crystal, space group, functional, remark, relative energy E_rel (reference: P3m1 structure) [meV/atom]
SnSi₂, "I4/mmm, no. 139", MS2, doubtful: it includes the strain energy of another functional's geometry, 323.2
CuAu-type copper indium ditelluride, -, PBEsol, -, -51.08
4H-ZnS, P63mc, PBE, -, 0.95
ordered Sn₀.₅Ge₀.₅, "P6₃mc, no. 186", LDA, doubtful: it includes the strain energy of another functional's geometry, -37.87
rock-salt carborundum, -, AM05, doubtful: it includes the strain energy of another functional's geometry, 630.3
chalcopyrite zinc tin diarsenide, -, PBE, -, -47.20
Y₃ScO₆, "R3̄, no. 148", TPSS, doubtful: it includes the strain energy of another functional's geometry, -96.48
Cd2SeTe, P-4m2, PBEsol, -, -4.17
ordered Cd₀.₅Hg₀.₅Se, "P4̄m2, no. 115", PBEsol, -, -2.09
ordered Mg₀.₇₅Zn₀.₂₅O, "P4/mmm, no. 123", PBEsol, doubtful: it includes the strain energy of another functional's geometry, -76.09
AgSn, R-3m, PBE, doubtful: it includes the strain energy of another functional's geometry, -39.09
ordered Cd₀.₅Zn₀.₅Te, "I4̄2d, no. 122", LDA, doubtful: it includes the strain energy of another functional's geometry, -21.99